First-principles data

a-InZnO (In:Zn = 5:1), In atom (bonded to 5 O; 3.98 Å from the defect) at an O vacancy holding one H (charge +1; as H on metal; the missing O was bonded to 3 In; nearest metals In at 1.9 Å, In at 2.0 Å, In at 2.1 Å, In at 3.6 Å and In at 3.7 Å) | r²SCAN (remark: such values missed their lab check, which had only other elements; a learned potential made the glass) | ¹¹⁵In C_Q: 264 MHz | η (EFG): 0.59
a-InGaO (In:Ga = 2:1), In atom (bonded to 6 O; 3.92 Å from the defect) at interstitial H (charge -1; as H on metal; nearest metals In at 1.8 Å, Ga at 2.5 Å, Ga at 2.8 Å, Ga at 2.9 Å and Ga at 3.0 Å) | HSE06 on r²SCAN geometries (remark: such values missed their lab check, which had only other elements; a learned potential made the glass; usually not the lowest form at this charge; includes a lasting rearrangement of the glass) | ¹¹⁵In C_Q: -195 MHz
amorphous phase of In-Ga-Zn-O with 3:1:1 cation stoichiometry, In atom (bonded to 5 O at 2.01 to 2.21 Å), non-defective cell, melt-quench realization 6 | HSE06 on r²SCAN geometries (remark: such values missed their lab check, which had only other elements; a learned potential made the glass; the sign means little, as η is near 1) | ¹¹⁵In C_Q: 258 MHz
amorphous phase of In-Ga-Zn-O with 3:2:1 cation stoichiometry, In atom (bonded to 6 O; 3.15 Å from the defect) at interstitial H (charge +1; as a hydroxyl; nearest metals Ga at 2.4 Å, In at 2.6 Å, Ga at 2.7 Å, Ga at 2.7 Å and In at 3.2 Å) | LAK on r²SCAN geometries (remark: such values missed their lab check, which had only other elements; a learned potential made the glass) | ¹¹⁵In C_Q: 214 MHz